Simulation summary

## TiCuNS in R-3m, 4 GPa
mBEEF results
remark: doubtful: the gap is so narrow that the bands may be crossed or inverted
computed smallest direct gap: 0.817 eV